We ran DFT (r2SCAN) on ordered In0.5Ga0.5As0.25P0.5Sb0.25 (space group No. 3) (ε_biax = +2% in the (100) plane) and found that its lowest optical phonon at the zone centre (negative if imaginary) is 59.23 cm⁻¹.
We ran SevenNet-0 (machine-learned potential) on Fe2Ni2Ga (space group R-3m) and found that its lowest optical phonon at the zone centre (negative if imaginary) is 136.4 cm⁻¹.